DFT results

Co₄Fe₇Ga (P1̄), (001) surface
functional: r2SCAN
surface energy: 2.29 J/m2

Cu₂O₁₁V₄ (C2/m)
functional: r2SCAN+U+rVV10
density: 4.04 g/cm³
energy above competing phases: 69 meV/atom